Simulation summary

r²SCAN+rVV10 shifted to the HSE06 gap gives KPu2Cl7 (Cmmm) a na(589 nm) of 1.71, a n (E ∥ b, λ = 589 nm) of 1.72 and a refractive index at 589 nm for light polarized along c of 1.69.

r²SCAN+rVV10 gives Tl2HI2 (C2/m) an average electron effective mass of 0.49 m_e.

HSE06 gives LiCeAgSe3 (P21/m) a theoretical direct band gap of 0.81 eV, a theoretical Eg (with SOC) of 0.64 eV and a theoretical min. direct gap (incl. SOC) of 0.64 eV.

r²SCAN gives VPd12Ag3 (P4/mmm) a distance between nearest palladium atoms of 2.70 Å, a minimum vanadium–palladium bond distance d_min of 2.70 Å and a minimum palladium–silver bond distance d_min of 2.78 Å.